DFT results

With OFR2, we obtain for Fe3 N4 Ti1 [#166] a magnetization M of 0.00 μB per atom. Calculations on C2 Cd3 O6 [#167] with r2SCAN yield a magnetization M of 0.00 μB per atom. Calculations on As7 Ca2 Li6 Rh6 [#174] with r²SCAN+rVV10 yield a magnetization M of 0.00 μB per atom. With PBEsol, we obtain for B2 CoGa [#221] a magnetization M of 0.00 μB per atom. Calculations on In1 Mo1 Nb1 O7 [#29] with r²SCAN+rVV10 yield a magnetization M of 0.00 μB per atom. Calculations on Zn16Sn8Si8BiP31 [P1] with r²SCANh yield a magnetization M of 0.00 μB per atom. Calculations on C40 MoSi2 with r2SCAN yield a magnetization M of 0.00 μB per atom. Calculations on B20 Hf8 Mo4 Sc1 Sn3 [#164] with r2SCAN yield a magnetization M of 0.00 μB per atom. With r2SCAN, we obtain for O5 Sb1 V1 [#15] a magnetization M of 0.00 μB per atom. With r2SCAN, we obtain for As5 S1 Th3 [#14] a magnetization M of 0.00 μB per atom. Calculations on O16 Re1 V1 W2 Zr2 [#1] with r²SCAN+rVV10 yield a magnetization M of 0.00 μB per atom. With r2SCAN, we obtain for Bi1 Nb9 O25 [#82] a magnetization M of 0.00 μB per atom. With r²SCAN+rVV10, we obtain for Ca5 N3 [#15] (remark: the magnetic order is undecided) a magnetization M of 0.09 μB per atom. With r2SCAN, we obtain for In1 Pt2 Se3 [#164] a magnetization M of 0.00 μB per atom. Calculations on Ag1 Ba1 F1 S1 [#129] with r²SCAN+rVV10 yield a magnetization M of 0.00 μB per atom. Calculations on Li2 Ni1 O6 Te1 [#163] with r²SCAN+rVV10 yield a magnetization M of 0.00 μB per atom. With r²SCAN+rVV10, we obtain for Tl2Cd7Te10 [C2] a magnetization M of 0.00 μB per atom. Calculations on Ag2CdSiSe2S2 [C2] with HSE06 yield a magnetization M of 0.00 μB per atom. With r²SCANh, we obtain for Ir2 K6 O9 [#59] a magnetization M of 0.00 μB per atom. With r²SCANh, we obtain for Cs4Cd6S9 [P1] a magnetization M of 0.00 μB per atom. With r²SCAN+U, we obtain for Mn1 O4 Sb2 [#60] a magnetization M of 0.00 μB per atom. Calculations on Co12 Li2 Ni7 [#174] with r2SCAN yield a magnetization M of 1.23 μB per atom. Calculations on LiCuO2 [R-3m] with r2SCAN yield a magnetization M of 0.00 μB per atom. With r2SCAN, we obtain for Cr1 N1 Nb1 [#129] a magnetization M of 0.00 μB per atom. With r2SCAN, we obtain for As1 B2 Fe5 [#140] (remark: the magnetic order is undecided) a magnetization M of 0.00 μB per atom. With r2SCAN, we obtain for B8 Er5 Rh2 [#164] (remark: 4f moments left out) a magnetization M of 0.00 μB per atom. Calculations on Co2 Cu1 Pt1 Te6 [#162] with r2SCAN yield a magnetization M of 0.00 μB per atom. Calculations on CaC2O4 [Pmna] with r2SCAN yield a magnetization M of 0.00 μB per atom. Calculations on La1 Sc1 Se3 [#62] with r²SCAN+rVV10 yield a magnetization M of 0.00 μB per atom. With r2SCAN, we obtain for SmPt3Ge [P4/nmm] (remark: 4f moments left out) a magnetization M of 0.00 μB per atom. With r2SCAN, we obtain for N1 Ti2 Zn2 [#164] a magnetization M of 0.00 μB per atom. With r2SCAN, we obtain for Mg1 Pt1 [#123] a magnetization M of 0.00 μB per atom.